{"formula": "SnSi2N2", "sg": "No. 36", "xc": "r²SCAN", "density ρ [g/cc]": 4.19, "decomposition energy (negative if stable) [meV per atom]": 182, "atomization energy per atom [eV per atom]": 5.15}
{"formula": "InGeP", "sg": "No. 31", "case": "(100) surface", "xc": "r²SCAN+rVV10", "surface energy [J/m²]": 0.96}
{"formula": "Gd3Al5O12 garnet", "case": "(100) surface", "xc": "r²SCAN", "surface energy [J/m²]": 1.74}
{"formula": "Cs3PO4", "sg": "Pnma", "xc": "HSE06", "calculated VBM–CBM gap [eV]": 5.19}
{"formula": "Y8O7", "sg": "No. 225", "xc": "r²SCAN", "density ρ [g/cc]": 6.08, "decomposition energy (negative if stable) [meV per atom]": 217, "atomization energy per atom [eV per atom]": 6.32, "density of states at the Fermi level [per eV per atom]": 0.59}
{"formula": "K2SnTeO6", "sg": "No. 146", "case": "temperature: 300", "xc": "HSE06", "κ_L along the highest-κ_L direction (BTE, HSE06, 300 K) [W/mK]": 6.93, "isotopically pure mean κ_L at 300 K (HSE06, BTE) [W/mK]": 5.44, "4ph share of the total scattering rate of heat-carrying phonons at 300 K (HSE06 phonon BTE) [%]": 7.0, "phonon MFP at 50% of cumulative κ_L at 300 K from the HSE06 Boltzmann transport equation [nm]": 38.9, "κ_lat (a axis, 300 K, HSE06 BTE) [W/mK]": 6.93, "lattice thermal conductivity κ_b at 300 K from HSE06 BTE calculations [W/mK]": 6.93}
{"formula": "Fe2F9", "sg": "No. 155", "xc": "r²SCAN+U", "bulk modulus B [GPa]": 30}
{"formula": "LiSrVO4", "sg": "I-4", "xc": "r²SCAN", "enthalpy of formation [eV per atom]": -2.87}
{"formula": "YAg3Se3", "sg": "No. 148", "xc": "r²SCAN+rVV10", "density ρ [g/cc]": 6.62, "decomposition energy (negative if stable) [meV per atom]": 35, "atomization energy per atom [eV per atom]": 3.96}
{"formula": "Rb2AlOHF5", "sg": "P2", "xc": "r²SCAN+rVV10", "shear elastic modulus [GPa]": 20, "modulus of elasticity [GPa]": 51}
{"formula": "BeB2CN4", "sg": "No. 121", "case": "temperature: 300", "xc": "r²SCAN", "c-axis lattice thermal conductivity at 300 K from the Boltzmann transport equation with r2SCAN [W/mK]": 517.56, "r2SCAN gain in phonon thermal conductivity at 300 K with all elements monoisotopic [%]": 25.6}
{"formula": "ZnNi3O4", "sg": "No. 221", "xc": "r²SCAN+U", "cell volume per atom [Å^3/atom]": 9.3}